Calculated properties

Calculations on rhombohedral LaPt4AuGa2 (R-3m, rhombohedral) with PET-OMat-S (machine-learned potential) yield a lowest optical phonon frequency at Γ (imaginary shown as negative) of 52.15 cm-1.
With PET-OMat-S (machine-learned potential), we obtain for orthorhombic MgHg4SeTe4 (Imm2, orthorhombic) a lowest optical phonon frequency at Γ (imaginary shown as negative) of 22.06 cm-1.
Calculations on triclinic C6H17SbN2O5 (P-1, triclinic) with rVV10 yield a lowest optical phonon frequency at Γ (imaginary shown as negative) of 33.97 cm-1.
With PBEsol, we obtain for cubic Sn3As4 (P-43m, cubic) (at p = 1 GPa) a lowest optical phonon frequency at Γ (imaginary shown as negative) of 54.81 cm-1.
With HSE06, we obtain for PdO2F (C2221) a lowest optical phonon frequency at Γ (imaginary shown as negative) of 93.27 cm-1.
Calculations on orthorhombic Cs2AuAs (Cmcm, orthorhombic) with SevenNet-0 (machine-learned potential) yield a lowest optical phonon frequency at Γ (imaginary shown as negative) of 14.96 cm-1.
Calculations on monoclinic Mg2Zn2S2TeSe (Pm, monoclinic) with PET-OMat-S (machine-learned potential) yield a lowest optical phonon frequency at Γ (imaginary shown as negative) of 45.06 cm-1.
With MACE-MPA-0 (machine-learned potential), we obtain for tetragonal Ir5Ni3 (I-4m2, tetragonal) a lowest optical phonon frequency at Γ (imaginary shown as negative) of 96.38 cm-1.
With Stillinger-Weber (force field), we obtain for Zn3STe2 (C222) (remark: doubtful: it relaxed to a cell whose proportions differ from the given one's by over 8%) a lowest optical phonon frequency at Γ (imaginary shown as negative) of 46.67 cm-1.
With PBEsol, we obtain for tetragonal NbTa2Fe3 (P4/mmm, tetragonal) a lowest optical phonon frequency at Γ (imaginary shown as negative) of 75.46 cm-1.
Calculations on SbGaO3 (R3m) with MACE-MPA-0 (machine-learned potential) yield a lowest optical phonon frequency at Γ (imaginary shown as negative) of 167.0 cm-1.
Calculations on HgBe2Te3 (Imm2) with PET-OMAD-S (machine-learned potential) yield a lowest optical phonon frequency at Γ (imaginary shown as negative) of 39.50 cm-1.
Calculations on tetragonal CoCu3Al (I4mm, tetragonal) with PBEsol yield a lowest optical phonon frequency at Γ (imaginary shown as negative) of 149.9 cm-1.
In experiments on unstrained UH2O4 (β, Pbca), the refractive index is 1.78 (at 589 nm, greatest principal value). Calculations on orthorhombic UH2O4 (Cmce, orthorhombic) (+1% (100) biaxial strain) with r2SCAN yield a lowest optical phonon frequency at Γ (imaginary shown as negative) of 52.38 cm-1, a mean electronic dielectric constant ε∞ of 3.767 and a static refractive index n(0) averaged over directions of 1.941.
Calculations on Ba4IrSe6 (R-3c) with MACE-MPA-0 (machine-learned potential) yield a lowest optical phonon frequency at Γ (imaginary shown as negative) of 23.19 cm-1.
With MACE-MPA-0 (machine-learned potential), we obtain for tetragonal Hf2VIn (P4/mmm, tetragonal) a lowest optical phonon frequency at Γ (imaginary shown as negative) of 72.05 cm-1.
Calculations on orthorhombic Sc4SeS3 (Cmmm, orthorhombic) with PET-OMAD-S (machine-learned potential) yield a lowest optical phonon frequency at Γ (imaginary shown as negative) of 107.6 cm-1.
Calculations on rhombohedral ZrNb2CrC4 (R3m, rhombohedral) with MACE-MPA-0 (machine-learned potential) yield a lowest optical phonon frequency at Γ (imaginary shown as negative) of 94.71 cm-1.
With r2SCAN, we obtain for tetragonal LaSb2O4Cl (P4/mmm, tetragonal) a lowest optical phonon frequency at Γ (imaginary shown as negative) of 51.59 cm-1.
Calculations on orthorhombic CoCuAl2 (Cmme, orthorhombic) with PBEsol yield a lowest optical phonon frequency at Γ (imaginary shown as negative) of 109.2 cm-1.
With HSE06+D3(BJ), we obtain for rhombohedral C4Cl3CoO4Ge (R3, rhombohedral) (at p = 1 GPa) a lowest optical phonon frequency at Γ (imaginary shown as negative) of 65.00 cm-1.
With PET-OMat-S (machine-learned potential), we obtain for orthorhombic TaCo6Ti5 (Cmmm, orthorhombic) a lowest optical phonon frequency at Γ (imaginary shown as negative) of 103.4 cm-1.
Calculations on HfPo (P63/mmc) with PBEsol yield a lowest optical phonon frequency at Γ (imaginary shown as negative) of 75.73 cm-1.
Calculations on cubic Zr3Pd (Pm-3n, cubic) with SevenNet-0 (machine-learned potential) yield a lowest optical phonon frequency at Γ (imaginary shown as negative) of 36.82 cm-1.
With PET-OMat-S+D3(BJ) (machine-learned potential), we obtain for monoclinic C4H3N3 (Pc, monoclinic) a lowest optical phonon frequency at Γ (imaginary shown as negative) of 67.05 cm-1.
Calculations on orthorhombic MgLa3O (Pmmm, orthorhombic) with HISS yield a lowest optical phonon frequency at Γ (imaginary shown as negative) of 62.64 cm-1.
With SevenNet-0 (machine-learned potential), we obtain for tetragonal Sr4Si3O10 (I4/mmm, tetragonal) a lowest optical phonon frequency at Γ (imaginary shown as negative) of 92.74 cm-1.
Calculations on Ta2W3Nb2 (R-3m) with PBEsol yield a lowest optical phonon frequency at Γ (imaginary shown as negative) of 125.1 cm-1.
Calculations on InAgS (R-3m) with PET-OMat-S (machine-learned potential) yield a lowest optical phonon frequency at Γ (imaginary shown as negative) of -53.39 cm-1.
Calculations on Ti4TaC5 (I4/m) with PBEsol yield a lowest optical phonon frequency at Γ (imaginary shown as negative) of 212.4 cm-1.
With r2SCAN, we obtain for tetragonal Fe7Mn3PdNi3 (P4mm, tetragonal) (remark: doubtful) a lowest optical phonon frequency at Γ (imaginary shown as negative) of 47.98 cm-1.
With PBEsol, we obtain for ZrCo3Al2 (P4/mmm) a lowest optical phonon frequency at Γ (imaginary shown as negative) of 116.5 cm-1.